DFT results

Calculations on WGeTi in C2/m with DFT (PBEsol) yield a density of states N(E) averaged over approximately EF ± 0.2 eV of 0.405 states/eV per atom.